Computed values

r²SCAN+rVV10 predicts that a neutral Se atom on P's site in clean GaP(110) (1.25 nm² cell) has a Se Bader charge, top atomic layer of -0.76 e, a Bader charge of Se in the first subsurface layer of -0.81 e, a third-layer Se Bader charge of -0.83 e, a Bader charge of Se in layer 4 of -0.82 e and a net atomic charge of Se from Bader analysis, sixth layer of -0.82 e.